Simulation summary

a-Si:H with 10 at.% H (H12Si108 model), reaction Si-H + HCl → Si-Cl + H2 of one molecule with one Si-H bond, at one 1.49 Å bond picked for a low transition state, with the attacked Si bonded to H at 1.49, Si at 2.34, Si at 2.36 and Si at 2.37 Å, and the leaving H to 1 Si, at the transition state by r2SCAN+rVV10 (remark: a learned potential made the glass; other bonds change too; the highest of 3 saddles; a higher saddle may lie on the way) -> imaginary wavenumber with the rest of the glass held still 401 cm-1, distance from the attacked Si to the leaving H 1.89 Å, distance from the attacked Si to the molecule's Cl 3.53 Å, distance from the molecule's Cl to the transferred H 3.05 Å, distance from the leaving H to the transferred H 0.79 Å